Calculated properties

Formula  Symmetry  Functional  Remark  Mixing energy relative to Hf2Zr2S5Te3 and Hf2Zr2Se5Te3 in the Pm structure [meV/atom]
Hf2Zr2Se3S2Te3  Pm  r2SCAN+D3(BJ)  doubtful: the cell and its end members may not have kept one structure  1.549